Computed values

Within PBEsol, VAsF (Cmmm) is found to have a net magnetic moment μ of 0.0 Bohr magnetons per atom.